DFT results

Hf3C2 (P-3m1) was studied in DFT-LDA, where its cell volume per atom equals 14.2 Å³ per atom. Ba₃Lu₂O₇ (I4/mmm, No. 139) (external pressure of 12 GPa) was studied in DFT (PBEsol) (remark: without LO-TO splitting), where its highest optical phonon frequency at Γ equals 642 1/cm. Within HSE06 hybrid DFT, SrScAgTe₃ (Cmcm, No. 63) is found to have a B_0 of 41 GPa. Mo₄V₂C₃ (P31m, No. 157) was studied in HSE06 hybrid DFT, where its formation energy per atom equals -0.30 eV/atom.